Computed values

We ran HISS on Cs2AuMnBr6 (I4/mmm, no. 139) and found that its magnetization M is 0.40 μB per atom.

We ran optPBE-vdW on Zr8Cr2FePt (C222) and found that its magnetization M is 0.03 μB per atom.